DFT results

* monoclinic CaRu2S5O (Cm): DFT-PBEsol (remark: doubtful: the cell and its end members may not have kept one structure) energy of mixing ΔE_mix (reference states: CaRu2O6 and CaRu2S6, both in space group P-31m) 33.47 meV atom⁻¹